DFT results

Crystal; System; Method; Remark; Result
2×1-reconstructed clean Si(001); reaction SbH3(g) → SbH2* + H* (dissociative adsorption) at neighbouring atoms of two dimers in one row (bare Si and bare Si), in-plane supercell area 2.36 nm²; transition-state theory on r2SCAN+rVV10; "this method missed its lab check on barriers; a state with two lone dangling bonds may have a lower, spin-polarized form"; log10(rate/s⁻¹) per free site from the gas at 1 Torr, 1000 °C 4.2
hydroxylated α-cristobalite SiO₂(101) (4.9 OH/nm², single silanols); "etch step (*O)2Si(OH)2 + HF(g) → (*O)SiF(OH)2 + *OH (HF breaking the Si-O back bond; once the site has reacted with 1 H2O), A_cell = 1.63 nm²"; transition-state theory on HSE06-D3(BJ)//r2SCAN+rVV10 with a ωB97M-V cluster correction; r2SCAN+rVV10 missed its lab check on barriers; "log10(r/s⁻¹) for barrier crossing per vacant site from the gas at 1 Torr and 25 °C -12.3; log10(r/s⁻¹) for barrier crossing per vacant site from the gas at 1 Torr and 250 °C -6.4; log10(r/s⁻¹) for barrier crossing per vacant site from the gas at 1 Torr and 600 °C -3.2; log10(k/s⁻¹) for barrier crossing from the adsorbed state at 25 °C -11.4; log10(k/s⁻¹) for barrier crossing from the adsorbed state at 250 °C -1.5; log10(k/s⁻¹) for barrier crossing from the adsorbed state at 600 °C 3.7"